Calculated properties

## 1T-MoTe2 (P-3m1), on the lattice of VTe2
BEEF-vdW results
remark: doubtful: it relaxed to a cell whose proportions differ from the given one's by over 8%
density of states within about 0.2 eV of the Fermi level: 0.561 states/eV per atom
mean Fermi velocity: 2.468 10⁵ m/s

## Ag3TaSe2Te2 (Cmm2)
MS2 results
computed band gap: 1.4 eV

## Ga2Al2PAs3 (Amm2)
TASK results
computed band gap: 2.0 eV

## HfNbTa2Ge2 (Cmcm)
r2SCAN results
lattice constant a: 5.415 Å
lattice constant b: 14.51 Å
lattice constant c: 5.418 Å
density: 12.14 g/cm³
mean distance to the nearest neighbour: 2.717 Å
shortest distance from Hf to its first shell of neighbours: 2.724 Å